Simulation summary

1. Sr$_3$PdIn$_2$ in #62: r²SCAN field gradient Vzz (Pd) 7.86 ×10²¹ V/m², field gradient's asymmetry (Pd) 0.37, quadrupole coupling size (Pd) 125 MHz, highest NQR line (Pd) 36.6 MHz
2. Y$_2$MgGa$_2$ in #127: r²SCAN field gradient Vzz (Ga) 4.12 ×10²¹ V/m², field gradient's asymmetry (Ga) 0.92, quadrupole coupling size (Ga) 17.0 MHz, highest NQR line (Ga) 9.64 MHz